AlCu₄Zn₃ (Im3̄m) by r²SCAN -> theoretical density 7.90 g cm⁻³, E_hull (compound itself excluded from the hull) 16 meV/atom, crystal binding energy relative to isolated atoms 3.09 eV/atom, density of states at the Fermi level 0.22 per eV per atom
Rb2O2 (Immm) by r²SCAN -> theoretical density 3.81 g cm⁻³, E_hull (compound itself excluded from the hull) -93 meV/atom, crystal binding energy relative to isolated atoms 2.92 eV/atom; vs measured: density = 3.65 g/cm³ (orthorhombic)
Cr₁₂O₁₇S (C2) by r2SCAN+U -> theoretical density 5.10 g cm⁻³, E_hull (compound itself excluded from the hull) 61 meV/atom
BaIrMgO₆Sr (F4̄3m) by r²SCAN -> theoretical density 7.01 g cm⁻³, E_hull (compound itself excluded from the hull) 7 meV/atom, crystal binding energy relative to isolated atoms 5.28 eV/atom
antimony(III) oxyfluoride (SbOF) (P4₁) by r²SCAN -> theoretical density 4.90 g cm⁻³, crystal binding energy relative to isolated atoms 3.91 eV/atom
As₇LiNa₆S₁₄Sc₁₄ (P3̄) by r2SCAN+rVV10 -> theoretical density 3.47 g cm⁻³, E_hull (compound itself excluded from the hull) 16 meV/atom, crystal binding energy relative to isolated atoms 5.02 eV/atom
Al₄Cu₃Si₄ (Ibam) by GGA-PBEsol -> theoretical density 4.31 g cm⁻³, E_hull (compound itself excluded from the hull) 118 meV/atom, density of states at the Fermi level 0.31 per eV per atom
Br₄MgZn (P2/m) by r²SCAN -> theoretical density 4.16 g cm⁻³, E_hull (compound itself excluded from the hull) 37 meV/atom
TiMo4Al3 (Im-3m) by r²SCAN -> theoretical density 6.99 g cm⁻³, E_hull (compound itself excluded from the hull) 326 meV/atom, crystal binding energy relative to isolated atoms 4.75 eV/atom, density of states at the Fermi level 0.85 per eV per atom
VOF (Pnma) by r2SCAN+U -> theoretical density 3.97 g cm⁻³, E_hull (compound itself excluded from the hull) 23 meV/atom; vs measured: VOF (rutile, P42/mnm): density = 4.41 g/cm³ (X-ray density, X-ray cell)
orthorhombic lanthanum ferrite (Pnma) by r2SCAN+U -> theoretical density 6.60 g cm⁻³, E_hull (compound itself excluded from the hull) -80 meV/atom; vs measured: density = 6.705 g/cm³ (orthorhombic perovskite, Pbnm, powder, XRD Rietveld refinement)
PbW2O6 (Fm-3m) by r²SCAN -> theoretical density 9.40 g cm⁻³, E_hull (compound itself excluded from the hull) 51 meV/atom, crystal binding energy relative to isolated atoms 6.02 eV/atom, density of states at the Fermi level 0.25 per eV per atom
MgAlIrS4 (Imma) by r²SCAN -> theoretical density 4.73 g cm⁻³, E_hull (compound itself excluded from the hull) 7 meV/atom, crystal binding energy relative to isolated atoms 4.58 eV/atom
platinum disulfide (PtS₂) (R3̄m) by r2SCAN+rVV10 -> theoretical density 7.23 g cm⁻³, E_hull (compound itself excluded from the hull) 9 meV/atom, crystal binding energy relative to isolated atoms 4.53 eV/atom; vs measured: PtS2 (P-3m1): cohesive energy = 4.25 eV per atom (heats of formation); PtS2 (hexagonal, P-3m1): density = 7.66 g/cm³ (powder)
K3Ba2P (R-3m) by r²SCAN -> theoretical density 1.88 g cm⁻³, E_hull (compound itself excluded from the hull) 2 meV/atom, crystal binding energy relative to isolated atoms 2.19 eV/atom, density of states at the Fermi level 0.58 per eV per atom
RbAuAl2Te4 (P1) by r²SCAN -> theoretical density 4.64 g cm⁻³, E_hull (compound itself excluded from the hull) 49 meV/atom, crystal binding energy relative to isolated atoms 3.19 eV/atom
AsSSc₂ (I4₁/amd) by r²SCAN -> theoretical density 4.27 g cm⁻³, E_hull (compound itself excluded from the hull) 0 meV/atom, crystal binding energy relative to isolated atoms 5.35 eV/atom, density of states at the Fermi level 0.38 per eV per atom
AlCu₃Ti (Cmcm) by r²SCAN -> theoretical density 6.79 g cm⁻³, E_hull (compound itself excluded from the hull) 19 meV/atom, crystal binding energy relative to isolated atoms 4.24 eV/atom, density of states at the Fermi level 0.43 per eV per atom
platinum(II) iodide (PtI₂) (Pnnm) by r²SCAN -> theoretical density 6.48 g cm⁻³, E_hull (compound itself excluded from the hull) 34 meV/atom, crystal binding energy relative to isolated atoms 2.91 eV/atom; vs measured: PtI2 (P21/c): density = 7.65 g/cm³; PtI2 (phase not stated): cohesive energy = 2.87 eV per atom (heats of formation)
SSe₇Zn₈ (F4̄3m) by HSE06 -> theoretical density 5.06 g cm⁻³, E_hull (compound itself excluded from the hull) 5 meV/atom
Hf₂O₁₆Ta₂ZnZr₃ (P1̄) by r²SCAN -> theoretical density 8.36 g cm⁻³, crystal binding energy relative to isolated atoms 7.22 eV/atom
AlMg₃N₃ (R3m) by r²SCAN -> theoretical density 2.85 g cm⁻³, E_hull (compound itself excluded from the hull) 71 meV/atom, crystal binding energy relative to isolated atoms 4.35 eV/atom; vs measured: AlMg3N3 (hexagonal): density = 2.8 g/cm³
GaSiAsSe (R3m) by r2SCAN+D4 -> theoretical density 4.39 g cm⁻³, E_hull (compound itself excluded from the hull) 35 meV/atom
Be₃Te₄Zn (I4̄3m) by r²SCAN -> theoretical density 5.21 g cm⁻³, E_hull (compound itself excluded from the hull) 12 meV/atom, crystal binding energy relative to isolated atoms 3.22 eV/atom